DFT results

Formula & Space group & Theory & Result \\
\hline
Cu$_2$Fe$_2$O$_5$S$_2$Sr$_3$ & I4/mmm, No. 139 & r²SCAN shifted to the HSE06 gap & refractive index at long wavelengths 2.34; electronic permittivity 5.46; refractive index at 589 nm 2.48; birefringence at long wavelengths 0.050; birefringence at 589 nm 0.059; onset of direct absorption at 1 per μm 2.57 eV \\
ZrMoB3 & Cmcm & r²SCAN & formation energy -0.78 eV per atom \\
As$_2$FeO$_7$Rb & P$\bar{1}$, No. 2 & r²SCAN+U & formation energy -1.68 eV per atom \\
Cl$_6$Fr$_2$Si & Fm$\bar{3}$m, No. 225 & r²SCAN+rVV10 & electron effective mass 0.67 electron masses \\
europium indium phosphide Eu$_3$In$_2$P$_4$ & Pnnm, No. 58 & r²SCAN+rVV10 & mean Bader charge (Eu) 1.39 e; mean Bader charge (In) 0.75 e; mean Bader charge (P) -1.41 e \\
silver bismuth copper fluoride Ag$_2$BiCuF$_8$ & P$\bar{1}$, No. 2 & r²SCAN & spin polarisation at Fermi level 100 % \\
strontium copper arsenide Sr$_7$Cu$_{44}$As$_{23}$ & Fm$\bar{3}$m, No. 225 & r²SCAN & mean Bader basin volume (Sr) 17.7 Å³; mean Bader basin volume (Cu) 12.6 Å³; mean Bader basin volume (As) 20.8 Å³ \\
La2Zn3Ge & Pmm2 & r²SCAN & formation energy -0.57 eV per atom \\
palladium rhodium selenide PdRh$_3$Se$_8$ & C2/m, No. 12 & r²SCAN+rVV10 & formation energy -0.43 eV per atom \\
barium antimonide BaSb$_2$ & P2$_1$/m, No. 11 & r²SCAN+rVV10 & states at the Fermi level per eV per atom of its element (Ba 5d) 0.039; states at the Fermi level per eV per atom of its element (Sb 5s) 0.010; states at the Fermi level per eV per atom of its element (Sb 5p) 0.076 \\
thallium lead oxide Tl$_2$PbO$_4$ & Fd$\bar{3}$m, No. 227 & r²SCAN & formation energy -0.89 eV per atom \\
barium silver magnesium fluoride BaAg$_2$MgF$_6$ & P2$_1$/c, No. 14 & r²SCAN + spin-orbit coupling & valence spin splitting 0.00 meV; valence spin splitting coefficient α 0.00 eV Å; conduction spin splitting 0.00 meV; conduction spin splitting coefficient α 0.00 eV Å \\
AsTeY & P4/nmm, No. 129 & HSE & computed band gap 0.00 eV \\
C$_3$H$_{10}$N$_2$O$_5$ & Pna2$_1$, No. 33 & r²SCAN+rVV10 & nearest neighbours (H–O) 0.98 Å; nearest neighbours (H–N) 1.02 Å; nearest neighbours (C–H) 1.09 Å; nearest neighbours (C–O) 1.25 Å \\
Ni5Ir & Cmmm & r²SCAN & volume 11.3 Å³ per atom \\
yttrium magnesium scandium selenide Y$_3$MgSc$_3$Se$_8$ & R$\bar{3}$m, No. 166 & r²SCAN & wavelength (dip in reflectance) 570 nm; reflectance (dip in reflectance) 6 % \\